Computed values

Al₄La in I4/mmm
functional: DFT (PBE)
c-axis resistivity–mean free path product: 10.36 10⁻¹⁶ Ω m²

Ta2HfC3 in I4/mmm, on the lattice of Ta2NbC3
functional: DFT (PBEsol)
c-axis resistivity–mean free path product: 8.524 10⁻¹⁶ Ω m²

ZrFe₂Si₂ in I4/mmm
functional: DFT (PBEsol)
c-axis resistivity–mean free path product: 9.275 10⁻¹⁶ Ω m²

CuIr in P-6m2
functional: DFT (PBEsol)
c-axis resistivity–mean free path product: 7.497 10⁻¹⁶ Ω m²
isotropic Poisson ratio (VRH): 0.338
longitudinal sound velocity vl (polycrystalline): 4.931 km s⁻¹
transverse wave speed cT in a polycrystalline solid: 2.442 km s⁻¹
ΘD (elastic): 346.6 K

ZrF in R3̄m
functional: PBE+D3(BJ)
c-axis resistivity–mean free path product: 144.9 10⁻¹⁶ Ω m²

Al₃NiPt in P3m1
functional: DFT (PBEsol)
c-axis resistivity–mean free path product: 23.79 10⁻¹⁶ Ω m²

Ga₃CuCo in P3m1
functional: DFT (PBE)
c-axis resistivity–mean free path product: 25.87 10⁻¹⁶ Ω m²

Pd₂YSi₂ in I4/mmm
functional: DFT (PBE)
c-axis resistivity–mean free path product: 7.636 10⁻¹⁶ Ω m²

Pt₂Ge₃ in P3̄m1
functional: DFT (PBE)
c-axis resistivity–mean free path product: 12.54 10⁻¹⁶ Ω m²

hexagonal WC in P-6m2, at 8 GPa
functional: DFT (PBEsol)
c-axis resistivity–mean free path product: 26.13 10⁻¹⁶ Ω m²

Ru₂LuSi₂ in I4/mmm
functional: DFT (PBEsol)
c-axis resistivity–mean free path product: 9.500 10⁻¹⁶ Ω m²

HfTaNbN3 in I4mm, on the lattice of HfTaNbC3
functional: DFT (PBEsol)
c-axis resistivity–mean free path product: 17.29 10⁻¹⁶ Ω m²